Computed values

clean α-quartz SiO2(0001), its surface capped by siloxane (Si-O-Si) bridges, band of the N-C stretch of CH2 bonded to C and N (mixed with the N-C stretch of CH3 bonded to N; the highest in wavenumber of 3 such; 3 modes per cell) at the reacting site after the step Hf(NEtMe)4 → Hf(NEtMe)3* + NEtMe*, cell covering 1.4 square nanometres by r2SCAN+rVV10 (remark: such values missed their lab check in r2SCAN+rVV10; the product may have lower forms) => intensity-weighted mean harmonic frequency 1185 cm^-1